Simulation summary

Compound	System	Functional	Remark	Result
α-quartz SiO$_{2}$(0001) at a coverage of 9.7 F nm⁻²	etch step (*O)SiF3 + HCl(g) → *OH + SiClF3(g) (HCl breaking the last Si-O back bond; once the site has reacted with 1 HF), A$_{cell}$ = 1.44 nm²	transition-state theory on HSE06-D3(BJ)//r2SCAN+rVV10	r2SCAN+rVV10 missed its lab check on barriers; a higher saddle may lie on the way	log10 of the elementary-step rate per free surface site in s⁻¹ from the gas at p = 1 Torr and T = 25 °C -23.3; log10 of the elementary-step rate per free surface site in s⁻¹ from the gas at p = 1 Torr and T = 250 °C -12.6; log10 of the elementary-step rate per free surface site in s⁻¹ from the gas at p = 1 Torr and T = 600 °C -6.8; log10 k (k in s⁻¹, reaction from the adsorbed state, 25 °C) -17.4; log10 k (k in s⁻¹, reaction from the adsorbed state, 250 °C) -5.6
Cl-passivated Si(001)-2×1	reaction AsH3(g) + Cl* → AsH2* + HCl(g) (exchange with a surface group; the two bonds swap partners) at a surface Si atom, A$_{cell}$ = 2.36 nm²	transition-state theory on r2SCAN+rVV10	not checked against measurements	common logarithm of the reaction rate in s⁻¹ per open site under 1 Torr of reactant gas at 400 °C -5.2; common logarithm of the reaction rate in s⁻¹ per open site under 1 Torr of reactant gas at 600 °C -3.3; common logarithm of the reaction rate in s⁻¹ per open site under 1 Torr of reactant gas at 800 °C -2.1; common logarithm of the reaction rate in s⁻¹ per open site under 1 Torr of reactant gas at 1000 °C -1.2